{"formula": "NbSnS₃Se", "sg": "P3m1", "xc": "LDA", "remark": "doubtful: it includes the strain energy of another functional's geometry", "enthalpy of formation [eV atom⁻¹]": -0.7}
{"formula": "Mg4S3Te", "sg": "Pm", "case": "Sb substituting for Te (site 2 of 2), 1 in 4", "xc": "PBEsol", "remark": "doubtful", "total magnetic moment per cell [μ_B]": 0.333, "largest on-site spin moment [μ_B]": 0.056}
{"formula": "NiSc", "sg": "P4/mmm", "case": "Pt dopant on a Ni site, +3% equibiaxial strain parallel to (001), Pt doping level 12.5%", "xc": "rev-vdW-DF2", "DOS within ~0.4 eV of E_F [states/eV per atom]": 0.711}
{"formula": "NiPtAl₁₄", "sg": "Cmmm", "xc": "EAM (force field)", "V/N [Å³/atom]": 16}
{"formula": "vacancy-ordered double perovskite Rb₂SnBr₆", "sg": "Fm3̄m", "case": "In dopant on a Sn site, substitution level 1/4", "xc": "PBE", "remark": "doubtful", "total magnetic moment per cell [μ_B]": 0.493, "largest on-site spin moment [μ_B]": 0.039}
{"formula": "rock-salt YP", "xc": "AM05", "calculated E_gap [eV]": 0.0, "experiment": "band gap = 1.0 eV"}
{"formula": "CaCdF4", "sg": "Pmmn", "case": "(100) surface, 7.8 Å film", "xc": "PBEsol+D3", "VBM depth below vacuum [eV]": 6.9}
{"formula": "Ba2HfZrO6", "sg": "P4/mmm", "xc": "PET-OMat-S (machine-learned potential)", "B_0 [GPa]": 154}
{"formula": "CrB-type NiB", "case": "neutral missing B atom, 24-atom supercell", "xc": "rev-vdW-DF2", "DOS within ~0.4 eV of E_F [states/eV per atom]": 0.347}
{"formula": "LiCaSb", "sg": "P4/nmm", "case": "neutral Ca self-interstitial, +1% biaxial strain in the (001) plane of the ordered structure, 24-atom supercell", "xc": "PBEsol", "remark": "doubtful: the moment doesn't fit the electron count, so bands are partly filled on this k-mesh", "total magnetic moment per cell [μ_B]": 1.333, "largest on-site spin moment [μ_B]": 0.078}
{"formula": "Sr₆SiGeO₂", "sg": "Imm2", "xc": "LDA", "remark": "doubtful: it includes the strain energy of another functional's geometry", "enthalpy of formation [eV atom⁻¹]": -1.6}
{"formula": "MoReS₄", "sg": "Pm", "xc": "PET-OMAD-S (machine-learned potential)", "remark": "doubtful: it includes the strain energy of another functional's geometry", "enthalpy of formation [eV atom⁻¹]": -0.7}
{"formula": "monoclinic CrCl₃", "case": "sheet, 2 layers thick", "xc": "LDA", "CBM depth below vacuum [eV]": 5.2}
{"formula": "TaNbP₂", "sg": "Imm2", "case": "Ti dopant on a Ta site, substitution level 1/9", "xc": "PBE", "remark": "doubtful: it includes the strain energy of another functional's geometry", "substitution energy E_sub [eV]": -0.3}
{"formula": "PbGe", "sg": "F4̄3m", "case": "neutral missing Pb atom, in the lead-rich limit, using a cell of 32 atoms", "xc": "MACE-MPA-0 (machine-learned potential)", "E_form [eV]": 0.0}
{"formula": "L12 AgAu3", "sg": "Pm-3m", "xc": "WC", "V/N [Å³/atom]": 17}